MgMnRh2 (Fm-3m, no. 225) by PET-OMat-S (machine-learned potential) (remark: not the ground state) -> atomic volume 14.2 Å^3/atom
Zr2TaCu3 (P4/mmm) by PET-OMat-S (machine-learned potential) -> single-crystal elastic constant C44 49.08 GPa, ν_VRH 0.401
Cu2ZnSiSe4 (Pmn21) by r2SCAN -> enthalpy of formation -0.49 eV/atom
LaAuSnS3 (Cmcm, no. 63) by r2SCAN -> conduction-band effective mass 0.45 m0
Ti2CrN3 (I4/mmm, no. 139), -0.75% biaxial strain in the (001) plane by PBEsol -> electronic DOS in a window of about ±0.2 eV centered on the Fermi energy 0.344 states/eV per atom, spin polarization P close to the Fermi level -15.31 %, largest on-site spin moment 2.013 μ_B, magnetocrystalline anisotropy energy (MAE, easy axis positive) 0.028 meV atom⁻¹, K_MCA (> 0 for an easy axis) 0.507 MJ/m³, element-resolved orbital moment for the most magnetic element -0.036 μ_B
TiIrCuAl5 (P3m1, no. 156), +2% biaxial strain in the (0001) plane by PBEsol -> electronic DOS in a window of about ±0.2 eV centered on the Fermi energy 0.547 states/eV per atom, strain energy 7.536 meV atom⁻¹, mean in-plane normal stress in the tension-positive convention 3.833 GPa
BaPt2Si (P6_3/mmc, no. 194) by LDA (remark: doubtful: it includes the strain energy of another functional's geometry) -> enthalpy of formation -0.81 eV/atom
Cs3TeO4F (I4/mcm, no. 140) by PBEsol -> computed band gap E_g 2.96 eV